LiSrAs [P63/mmc]; PET-OMat-S (machine-learned potential); stiffness matrix element C44: 33.11 GPa; ν (Hill average): 0.181; longitudinal sound velocity vl (polycrystalline): 4.580 km s⁻¹; transverse elastic wave velocity in the polycrystal: 2.858 km s⁻¹; θD^el: 324.9 K
SnGeS4 [I-4], +4.5% biaxial strain in the (100) plane; DFT-HSE06 (remark: without LO-TO splitting); maximum zone-center phonon frequency (no LO-TO splitting): 391 cm⁻¹
Ge1 Si2 [#119]; DFT-HSE06; computed min. direct gap: 1.195 eV
rhenium silver fluoride ReAgF6 [#148]; MACE-MPA-0 (machine-learned potential); wavenumber of the lowest-lying optical phonon at the Brillouin zone centre (negative if imaginary): 64.88 cm⁻¹
ordered W0.8Mo0.2N [#187]; DFT-r2SCAN; density of states N(E) averaged over approximately EF ± 0.2 eV: 0.542 states/eV per atom
As2 Ga3 In3 Sb4 [#156], on the lattice of In3Al3As2Sb4; DFT-PBEsol; wavenumber of the lowest-lying optical phonon at the Brillouin zone centre (negative if imaginary): 24.79 cm⁻¹
YLu2TaO7 [Cmcm]; DFT-r2SCAN; a: 7.335 Å; b: 10.34 Å; lattice parameter c: 7.399 Å; crystal density: 8.659 g/cm3; average nearest-neighbor distance: 2.072 Å; mean Y–neighbor distance (8 nearest neighbors): 2.455 Å
scandium thallium tin bromide ScTlSnBr6 [#149]; DFT-r2SCAN; formation energy: -1.49 eV/atom
Nb-Ru-Ir compound Nb6RuIr [#200]; PET-OMAD-S (machine-learned potential); atomic volume: 16.7 Å^3/atom
fluorite-type barium dibromide [#225]; DD-RSH-CAM+SOC; computed energy band gap: 7.27 eV
Cd3 Hg3 S2 Se4 [#1]; DFT-PBEsol; formation energy: -0.40 eV/atom
cadmium mercury beryllium telluride Cd3HgBe2Te6 [#156]; DFT-r2SCAN; wavenumber of the lowest-lying optical phonon at the Brillouin zone centre (negative if imaginary): 16.38 cm⁻¹